DFT (PBEsol) run on hexagonal germanium dioxide (remark: doubtful) finished: average nearest-neighbor distance ⟨dNN⟩ = 1.769 Å, smallest interatomic separation = 1.769 Å
DFT (PBE) run on tantalum nitride (space group P-62m, hexagonal), (10-10)-oriented surface, t_film = 10.6 Å finished: average nearest-neighbor distance ⟨dNN⟩ = 2.029 Å, film thickness t from the outermost nuclear positions = 9.027 Å, smallest interatomic separation = 1.925 Å
DFT (PBEsol) run on ilmenite cadmium metastannate, (11-20)-oriented surface, t_film = 8.2 Å finished: average nearest-neighbor distance ⟨dNN⟩ = 2.066 Å, film thickness t from the outermost nuclear positions = 7.400 Å, smallest interatomic separation = 1.991 Å
DFT (PBE) run on CoGa2 (space group P4/mmm), (001) surface, 22.8 Å film finished: average nearest-neighbor distance ⟨dNN⟩ = 2.507 Å, film thickness t from the outermost nuclear positions = 20.16 Å, smallest interatomic separation = 2.501 Å
DFT (PBEsol) run on sodium bismuthide (space group Fm-3m, cubic), (110)-oriented surface, t_film = 8.1 Å finished: average nearest-neighbor distance ⟨dNN⟩ = 3.161 Å, film thickness t from the outermost nuclear positions = 5.793 Å, smallest interatomic separation = 3.106 Å
DFT (PBE) run on MoWC (space group P21212, orthorhombic), (010)-oriented surface, t_film = 10.5 Å finished: average nearest-neighbor distance ⟨dNN⟩ = 2.095 Å, film thickness t from the outermost nuclear positions = 9.071 Å, smallest interatomic separation = 2.072 Å
DFT (PBEsol) run on antimony, thin film exposing the (0001) face, approximately 15 Å thick, with Sn on the outermost Sb sites finished: average nearest-neighbor distance ⟨dNN⟩ = 2.924 Å, out-of-plane distance between the outermost atoms = 12.80 Å, separation between a replacement atom and the closest atom in the rest of the thin film = 2.900 Å
DFT (PBE) run on LaPtIn (space group P-62m), (10-10) surface, 20.2 Å film finished: average nearest-neighbor distance ⟨dNN⟩ = 2.936 Å, film thickness t from the outermost nuclear positions = 18.52 Å, smallest interatomic separation = 2.806 Å
DFT (PBE) run on mercury telluride (space group F-43m, cubic), (110)-oriented surface, t_film = 7.1 Å finished: average nearest-neighbor distance ⟨dNN⟩ = 2.828 Å, film thickness t from the outermost nuclear positions = 5.060 Å, smallest interatomic separation = 2.817 Å
DFT (PBE) run on ZrHfC2 (space group R-3m, rhombohedral), (11-20)-oriented surface, t_film = 5.0 Å finished: average nearest-neighbor distance ⟨dNN⟩ = 2.273 Å, film thickness t from the outermost nuclear positions = 3.197 Å, smallest interatomic separation = 2.241 Å
DFT (PBE) run on TaTiSiGe (space group Cm, monoclinic), (010)-oriented surface, t_film = 5.4 Å finished: average nearest-neighbor distance ⟨dNN⟩ = 2.520 Å, film thickness t from the outermost nuclear positions = 3.999 Å, smallest interatomic separation = 2.453 Å
DFT (PBEsol) run on aluminum arsenide, thin film exposing the (10-10) face, approximately 14 Å thick, with P on the outermost As sites finished: average nearest-neighbor distance ⟨dNN⟩ = 2.396 Å, out-of-plane distance between the outermost atoms = 11.71 Å, separation between a replacement atom and the closest atom in the rest of the thin film = 2.262 Å
DFT (PBEsol) run on InGa2Sb3 (space group P3m1, trigonal), (11-20)-oriented surface, t_film = 6.6 Å finished: average nearest-neighbor distance ⟨dNN⟩ = 2.674 Å, film thickness t from the outermost nuclear positions = 5.208 Å, smallest interatomic separation = 2.629 Å
PBE+D3(BJ) run on gallium(II) sulfide (space group R3m, rhombohedral), free-standing 2D crystal, thickness of 2 layers finished: average nearest-neighbor distance ⟨dNN⟩ = 2.342 Å, out-of-plane distance between the outermost atoms = 12.34 Å, mean spacing of neighbouring layers = 7.699 Å
DFT (PBEsol) run on Ti2N2O (space group Cmc21, orthorhombic), (010)-oriented surface, t_film = 12.0 Å finished: average nearest-neighbor distance ⟨dNN⟩ = 1.820 Å, film thickness t from the outermost nuclear positions = 11.69 Å, smallest interatomic separation = 1.752 Å
DFT (PBE) run on SnAuLu, thin film exposing the (110) face, approximately 7 Å thick, with Li on the outermost Au sites finished: average nearest-neighbor distance ⟨dNN⟩ = 2.791 Å, out-of-plane distance between the outermost atoms = 7.113 Å, separation between a replacement atom and the closest atom in the rest of the thin film = 2.662 Å